Computed values

According to transition-state theory on ωB97M-V//r2SCAN+rVV10, the reaction [C4H7O2]* + MoO2Cl2 → Cl* + [C4H7O2]MoO2Cl at a full inhibitor layer of butanoic acid (bound by nPrCOOH + OH* → C4H7O2* + H2O; 3.4 per nm²) on amorphous SiO2 with 4.1 OH per nm² (1.45 nm² cell, gas at 10 Pa) (remark: not checked against measurements; one patch of a glass that a learned potential made; the slab has a lower form; with estimated vibrations) has a log10(r_net / s⁻¹) per site at 250 °C, competing reactions neglected of -11.2, a log10(r_net / s⁻¹) per site at 400 °C, competing reactions neglected of -8.9 and a log10(r_net / s⁻¹) per site at 550 °C, competing reactions neglected of -7.4.